First-principles data

Calculations on the (010) surface of Ti4Ru3Pt (space group Pmmm) with r2SCAN meta-GGA yield a γ_surf of 2.19 J/m².
Calculations on Cs2ScInF6 (space group Fm-3m) with r2SCAN meta-GGA yield a density of 4.43 g/cc, an energy relative to competing phases of 49 meV per atom and an E_coh of 4.60 eV per atom.
Calculations on Li3I2Br (space group Cmc2_1) with HSE06 hybrid DFT yield an atomic volume of 30.2 Å³/atom.
With HSE06+D3, we obtain for Ti13P2S27 (space group P3) a calculated VBM–CBM gap of 0.33 eV.
Calculations on W2ReRh3 (space group Pmma) with r2SCAN meta-GGA yield a ΔE_f of -0.18 eV per atom.
With HSE06+D3, we obtain for In4AsP3 (space group I-42m) a calculated lowest direct bandgap of 1.34 eV, a calculated energy gap including spin-orbit interaction of 1.28 eV, a density of 5.13 g/cc and an energy relative to competing phases of 4 meV per atom.
With r2SCAN meta-GGA, we obtain for Rh2(TeO3)3 (space group P6_3/m) an elastic shear modulus of 16 GPa and a Young's modulus E of 43 GPa.
Calculations on Ge3Se4S (space group C2/m) with r2SCAN+rVV10 yield an area-averaged γ of the equilibrium crystal shape (ECS) of 0.17 J/m², a relative area of the most exposed facet family in the Wulff construction of 29 %, a degree of flatness of the equilibrium particle shape of 1.47, an elongation of the Wulff shape of 1.45 and an energy of formation for a particle 5 nanometres in size of -0.129 eV per atom.
Calculations on delafossite copper aluminum oxide (space group R-3m) with HSE06 hybrid DFT yield a magnetic moment per atom of 0.00 Bohr magnetons per atom.
Calculations on Mg9In2O12 (space group C2/m) with r2SCAN (on a learned potential's structures, which DFT didn't relax again where its forces were small, with any size correction from that potential's own relaxations) yield a diffusion barrier of interstitial copper along the most favourable path of 1.00 eV.
With r2SCAN meta-GGA, we obtain for Co2Zn (space group P21/m) a bulk elastic modulus of 168 GPa.
With r2SCAN meta-GGA, we obtain for RaMn4FeGe2Sb (space group P4/mmm) (remark: the magnetic order is undecided) a magnetic moment per atom of 0.00 Bohr magnetons per atom.
With r2SCAN meta-GGA, we obtain for yttrium amide (Y(NH2)3) (space group R-3) a magnetic moment per atom of 0.00 Bohr magnetons per atom.
Calculations on Mn3In2Cl8 (space group P6_3/mmc) with r2SCAN+rVV10 yield an area-averaged γ of the equilibrium crystal shape (ECS) of 0.17 J/m², a relative area of the most exposed facet family in the Wulff construction of 53 %, a degree of flatness of the equilibrium particle shape of 2.22, an elongation of the Wulff shape of 1 and an energy of formation for a particle 5 nanometres in size of -1.389 eV per atom.
With r2SCAN meta-GGA, we obtain for the (10-11) facet of K3Pd8Hg (space group R3m) a γ_surf of 0.76 J/m².
With r2SCAN meta-GGA, we obtain for RhIrP (space group P42/mmc) an atomic volume of 14.1 Å³/atom.